[optB88-vdW//rev-vdW-DF2] cyclo[C(CH3)(SiCl2)CHCHCHCH]* dissociating to (MeCp)* + SiCl2* on the silicon-terminated HfSi(210) surface (axes b < c < a) (remark: the same calculation in rev-vdW-DF2 missed its lab check): reaction barrier measured from the adsorbed reactant = 0.33 eV
[RPBE//r2SCAN+rVV10] α-cristobalite SiO2(101) with a single-silanol density of 4.9 nm⁻², reaction O-Ge(OEt)3* + Te(SiMe3)2 → O-Ge(OEt)2(Te(SiMe3))* + SiMe3(OEt) (ligand swap with a co-reactant; following O-H* + Ge(OEt)4 → O-Ge(OEt)3* + EtOH; the grafted Ge is bonded to one O of the surface), 1.63 nm² cell (remark: not checked against measurements): energy barrier relative to the adsorbed reactants = 1.58 eV, E_TS relative to the separated reactants = 2.12 eV, activation barrier for the reverse reaction, starting from the adsorbed products = 2.29 eV, effective activation barrier E_eff (maximum height of any state above any preceding state, desorption included) = 2.12 eV
[B3LYP-D4/C-PCM] third intermediate in the aqueous oxidation of the Cd-S bond of Cd(OH)(H2O)2-SH (a cluster model of CdS) by Br2, 3 further explicit waters, etchant at 1 mol/L, multistep oxidation; at this point: with the bond whole and a new group other than water on the metal after the oxidant has split: length of the Cd–S bond to the leaving group = 2.546 angstrom, internuclear separation R(Cd–Br) of the new bond = 2.600 angstrom, bond angle between the newly attached and departing groups = 130 degrees
[r2SCAN with HSE06 band edges] Al1 As8 Ga7 (F-43m), point defect Ta_Al, an ordered alloy (remark: such peaks were too low in GaN): vertical emission energy for radiative electron capture by the +1 state = 0.80 eV
[TASK] As atom on the Si site of a Si dangling bond backed by three N, near the interface of Si3N4 on the polar faces of Al0.25Ga0.75N, 1.0 Å into the amorphous Si3N4 from interface 2, the N face, (000-1), of Al0.25Ga0.75N against Si3N4 (remark: one site in one model; the same calculation in HSE06 missed its lab check): E(0/-1) − E_V, with E_V of Al0.25Ga0.75N = 3.26 eV
[LAK ΔSCF on r2SCAN geometries] TiN(001)/m-ZrO2(010)/TiN(001) stack, added O atom (bonded to 5 Ti at 2.09 to 2.33 Å; in the electrode's outer plane) at O on N's site (in the electrode's outer plane) in a stack (remark: atoms' shifts narrowly missed their lab check; one small model of the interface; the stack has a lower, rebuilt form; the stack's own moments are left out; the oxide's binding energies are probably too high): O 1s CEBE (zero at E_F, scale calibrated to one measured line) = 530.72 eV
[RPBE//rev-vdW-DF2] surface reaction CH3CH2CH3_ads → CH3CH2CH2_ads + H_ads on CoSi2(110), Co/Si termination (remark: the reactant is unbound in this method, so this means little): reaction barrier measured from the adsorbed reactant = 1.19 eV
[HSE06 + transition-state theory with a kT/h prefactor] normal As-As bond close to the interface between Al2O3 and the As-terminated GaAs(001) surface, 1.5 Å into the GaAs from interface 2, the lower As-terminated (001) face of GaAs against Al2O3, total charge +1, reaction: among the atoms of As-H-As, a step that breaks As-H, As-As and O-Al and forms As-As, As-Al and O-H (remark: one path at one site in one model; a more direct path may be much lower; an end point may not be fully relaxed; more than one step, with one saddle converged; not checked against measurements): log10 k_f (k_f in s⁻¹, ZPE-corrected) at 125 °C = -17.1, log10 k_f (k_f in s⁻¹, ZPE-corrected) at 400 °C = -4.6